Simulation summary

* aluminium nitride (AlN), zinc incorporated on the aluminum sublattice adjacent to silicon incorporated on the aluminum sublattice, charge state 0, C1 symmetry: HSE06 at r2SCAN's lattice mean separation of the defect's silicon atom from 4 neighbouring nitrogen atoms 1.771 Å